According to DFT (r2SCAN), NbZrSi$_{2}$ (space group Pmn2$_{1}$) has a calculated E$_{g}$ of 0.0 eV. At the r²SCAN+rVV10 level, CrAlCoBSe$_{6}$ (space group P-1) shows a formation enthalpy of -0.5 eV per atom. At the hybrid DFT (HSE06) level, yttrium oxycyanamide (space group P-3m1) shows a calculated E$_{g}$ of 5.2 eV. At the DFT (r2SCAN) level, Ga$_{2}$SrGeN$_{4}$ (space group Pca2$_{1}$) shows a ρ of 5.62 g/cm3, an E$_{compound}$ − E$_{competing}$ phases of 36 meV atom⁻¹ and an E$_{coh}$ of 4.47 eV per atom. According to r²SCAN+rVV10, YLaSiS$_{5}$ (space group P2$_{1}$2$_{1}$2$_{1}$) has a formation enthalpy of -1.8 eV per atom. At the DFT (r2SCAN) level, the (310) surface of Cs2NbVS5 (space group Cm) shows a surface energy of 0.2 J/m^2. At the DFT (r2SCAN) level, Al$_{4}$O$_{5}$ (space group P-1) shows a net magnetic moment μ of 0.0 μ_B/atom. At the PBEsol+DMFT at 600 K with a fixed double counting, paramagnetic level, LuScVFe3 (space group R3m) (double counting: fixed, bands: pbesol, kelvin: 600) shows a band gap of the paramagnetic state from DMFT of 0.0 eV, a DMFT quasiparticle mass enhancement m*/m$_{b}$ of 2.11, a Sommerfeld coefficient γ per formula unit from DMFT of 64.1 mJ/(mol K²), a largest long-time local moment (z component, paramagnetic DMFT) of 0.94 Bohr magnetons and a largest unscreened (instantaneous) local moment along one axis within DMFT of 2.03 Bohr magnetons. According to the RPA on a reaction (on r²SCAN's orbitals, with some energies from r²SCAN), ScPbF$_{7}$ (space group P-1) (reaction: cathode_Li) (remark: from its rivals) has a RPA average voltage vs. Li down to 1.5 V of 4.01 V. According to r²SCAN+rVV10, Bi$_{3}$Ni$_{3}$Ti$_{2}$ (space group P4/m) has a maximum atomic magnetic moment μ$_{max}$ of 0.88 Bohr magnetons, a spontaneous magnetization of 0.00 T, an unsigned degree of spin polarisation at E$_{F}$ of 0.00 % and a lowest energy among non-FM spin configurations, referenced to FM of -11 meV per magnetic atom. At the DFT (r2SCAN) level, SrCoSc2S6 (space group Pnma) shows a cell volume per atom of 20 Å3/atom. At the DFT (r2SCAN) level, VMg$_{4}$O$_{5}$ (space group R-3m) shows a maximum atomic magnetic moment μ$_{max}$ of 2.07 Bohr magnetons and a lowest energy among non-FM spin configurations, referenced to FM of -402 meV per magnetic atom. According to r²SCAN+rVV10, In$_{2}$PdSe$_{4}$ (space group C2/c) has a cell volume per atom of 25 Å3/atom. At the DFT (r2SCAN) level, Bi3Th4PaO15 (space group R3m) shows an elastic shear modulus of 63 GPa and a Young's modulus of 162 GPa. According to DFT (r2SCAN), Pd$_{3}$Co$_{6}$C (space group P6$_{3}$/mmc) has an elastic shear modulus of 44 GPa and a Young's modulus of 122 GPa. At the DFT (r2SCAN) level, LaTa5N4 (space group P63/mmc) shows a cell volume per atom of 13 Å3/atom. According to r²SCAN+U, dicalcium cuprate (space group Immm) has a bulk modulus B$_{0}$ of 125 GPa. According to r²SCAN+DMFT at 600 K with a fixed double counting, Mn$_{2}$C (space group Pnnm) (double counting: fixed, bands: r2scan, kelvin: 600) has a relative DMFT spectral weight of the magnetic ions at the poorer gap edge (taken as 0 for no gap or a gap set by a wide band) of 0.00 %. At the r²SCAN+rVV10 level, a (0001)-oriented SnBi$_{2}$Sb$_{2}$Se$_{4}$ surface (space group P-3m1) shows a surface energy of 0.2 J/m^2. According to r²SCAN+rVV10, Ir$_{4}$Co$_{5}$Mg$_{3}$K$_{3}$O$_{24}$ (space group P312) has a calculated E$_{g}$ of 0.1 eV. At the DFT (r2SCAN) level, ZrFeSb (space group F-43m) (no spin) shows a ρ of 7.86 g/cm3, an E$_{coh}$ of 4.60 eV per atom and a DOS at the Fermi level of 1.819 per eV per atom. At the r²SCAN+rVV10 level, GeIr2O7 (space group P2/m) shows a ρ of 9.30 g/cm3, an E$_{compound}$ − E$_{competing}$ phases of 156 meV atom⁻¹, an E$_{coh}$ of 4.93 eV per atom and a DOS at the Fermi level of 0.07 per eV per atom. According to DFT (r2SCAN), the (112) surface of FePdP (space group Pnma) has a surface energy of 1.2 J/m^2. According to DFT (r2SCAN), V$_{4}$CuO$_{10}$ (space group C2/m) has a formation enthalpy of -2.3 eV per atom. According to DFT (r2SCAN), rhombohedral Ti15MnC15H (space group R-3m) has a cell volume per atom of 10 Å3/atom. According to r²SCAN+rVV10, TiPtF$_{7}$ (space group C2) has a formation enthalpy of -2.6 eV per atom. According to DFT (r2SCAN), MoRuPdO$_{6}$ (space group P312) has a maximum atomic magnetic moment μ$_{max}$ of 0.80 Bohr magnetons, a spontaneous magnetization of 0.00 T and an unsigned degree of spin polarisation at E$_{F}$ of 100 %. At the r²SCAN+rVV10 level, AgSbTe (space group Pnma) shows a bulk modulus B$_{0}$ of 41 GPa. At the DFT (PBEsol) level, CoSrSi (space group P4/nmm) shows a cell volume per atom of 22 Å3/atom. At the r²SCAN+rVV10 level, PtRh2Se5 (space group C2/c) shows a cell volume per atom of 19 Å3/atom. At the DFT (r2SCAN) level, InBe$_{2}$Si$_{2}$N$_{5}$ (space group R-3m) shows a net magnetic moment μ of 0.0 μ_B/atom. At the r²SCAN+rVV10 level, BiAgCa (space group F-43m) shows an elastic shear modulus of 26 GPa and a Young's modulus of 68 GPa.